Simulation summary

Calculations on In<sub>4</sub>GaBAs<sub>6</sub> (space group C222, #21) with PBEsol0+SOC yield a theoretical smallest direct gap of 0.807 eV.
With r²SCAN+D3(BJ), we obtain for CdI2-type zirconium ditelluride (uniaxial strain ∥ [11-20]: +1%) (remark: without LO-TO splitting) a top optical phonon of 216 cm⁻¹.
With PET-OMAD-S (machine-learned potential), we obtain for SnGeS4 (space group I-4) (+1.5% biaxial strain in the (100) plane) a volume of 26.1 Å³ per atom.
Calculations on Ni<sub>2</sub>SnSb (space group P-6m2, #187) (-1.2% (0001) biaxial strain) with r2SCAN yield a volume of 16.8 Å³ per atom.